DFT results

Compound; Symmetry; Case; Method; Bulk modulus [GPa]
CoAu7; Fm-3m; on the lattice of Ir7Co; GGA-PBEsol; 430
Pt3RuGeSi3; R3; -; MACE-MPA-0 (machine-learned potential); 170